Simulation summary

Formula; Space group; Method; Remark; Formation enthalpy [eV atom⁻¹]
GeSeTe; P2₁/m, monoclinic; PET-MAD-S 1.6 (machine-learned potential); doubtful: it includes the strain energy of another functional's geometry; -0.06